Computed values

- monoclinic BaN2 (C2/c), (0 1 0)-oriented surface, thickness t = 6.5 Å: r²SCAN density of states within about 0.2 eV of the Fermi level 0.555 states/eV per atom
- orthorhombic Al3In (Pmmm), (1 1 0)-oriented surface, thickness t = 4.8 Å: LDA (remark: doubtful) density of states within about 0.2 eV of the Fermi level 0.540 states/eV per atom
- HfSi2Ti, (100)-cut slab, slab thickness of about 7 Å, indexed in the ordered cell, Ti atoms nearest the surface replaced with Nb: r2SCAN+rVV10 density of states within about 0.2 eV of the Fermi level 0.609 states/eV per atom
- Ge2Ti, (001)-cut slab, thickness t ≈ 11 Å: GGA-PBE density of states within about 0.2 eV of the Fermi level 0.721 states/eV per atom
- fcc Pd, (1 1 1)-oriented surface, thickness t = 8.9 Å: LDA (VWN) density of states within about 0.2 eV of the Fermi level 2.185 states/eV per atom
- orthorhombic Al3CoTaTi (Amm2), (0 1 0)-oriented surface, thickness t = 3.7 Å: r²SCAN density of states within about 0.2 eV of the Fermi level 0.872 states/eV per atom
- monoclinic Ge2PbSi (Cm), (0 1 0)-oriented surface, thickness t = 6.3 Å: r²SCAN density of states within about 0.2 eV of the Fermi level 0.295 states/eV per atom
- orthorhombic NiPtSi2 (Pmn21), (0 1 0)-oriented surface, thickness t = 10.8 Å: GGA-PBEsol density of states within about 0.2 eV of the Fermi level 0.334 states/eV per atom
- orthorhombic GeMo2Si3 (Amm2), (0 1 0)-oriented surface, thickness t = 4.6 Å: GGA-PBEsol density of states within about 0.2 eV of the Fermi level 0.686 states/eV per atom
- D019 Cd3Mg, (0001)-oriented surface, thickness t = 10.0 Å: LDA (remark: doubtful) density of states within about 0.2 eV of the Fermi level 0.374 states/eV per atom
- orthorhombic CuS2Sb (Pmn21), (1 0 0)-oriented surface, thickness t = 3.9 Å: GGA-PBE (remark: doubtful) density of states within about 0.2 eV of the Fermi level 0.086 states/eV per atom
- tetragonal NiRuSi2 (P4/mmm), (1 1 0)-oriented surface, thickness t = 8.2 Å: AM05 density of states within about 0.2 eV of the Fermi level 0.565 states/eV per atom
- hexagonal MoN2Zr (P-6m2), (11-20)-oriented surface, thickness t = 4.4 Å: GGA-PBE density of states within about 0.2 eV of the Fermi level 0.744 states/eV per atom
- hcp Pb (P63/mmc), (0001) surface, 11.7 Å film: GGA-PBEsol density of states within about 0.2 eV of the Fermi level 0.522 states/eV per atom
- orthorhombic AsMo2P (Pmc21), (0 1 0)-oriented surface, thickness t = 6.4 Å: LDA density of states within about 0.2 eV of the Fermi level 0.702 states/eV per atom
- tetragonal CaMnSi (P4/nmm), (1 0 0)-oriented surface, thickness t = 7.9 Å: LDA density of states within about 0.2 eV of the Fermi level 0.731 states/eV per atom, spin polarisation near the Fermi level -1.42 %, largest spin moment on one atom 2.437 μB
- hexagonal C6Li (P6/mmm): WC density of states within about 0.2 eV of the Fermi level 0.158 states/eV per atom
- cubic AlMoTi2 (Fm-3m), (1 1 0)-oriented surface, thickness t = 8.9 Å: LDA density of states within about 0.2 eV of the Fermi level 1.031 states/eV per atom
- CoNiCu (P3m1), (11-20) surface, 6.2 Å film: GGA-PBEsol density of states within about 0.2 eV of the Fermi level 1.125 states/eV per atom, spin polarisation near the Fermi level -71.19 %, largest spin moment on one atom 1.904 μB
- RuNiAl2 (P4/mmm), (110) surface, 10.5 Å film: LDA density of states within about 0.2 eV of the Fermi level 0.556 states/eV per atom
- MoFeAl (I4mm), (100) surface, 4.2 Å film: RPBE (remark: doubtful) density of states within about 0.2 eV of the Fermi level 1.213 states/eV per atom
- NiAs-type BiPt, (11-20)-oriented surface, thickness t = 6.5 Å: GGA-PBE density of states within about 0.2 eV of the Fermi level 0.558 states/eV per atom
- Ti4AgCu (P4/mmm), (110) surface, 8.2 Å film: r2SCAN+rVV10 density of states within about 0.2 eV of the Fermi level 1.341 states/eV per atom
- tetragonal CoSn2 (I4/mcm), (1 0 1)-oriented surface, thickness t = 6.1 Å: LDA density of states within about 0.2 eV of the Fermi level 0.725 states/eV per atom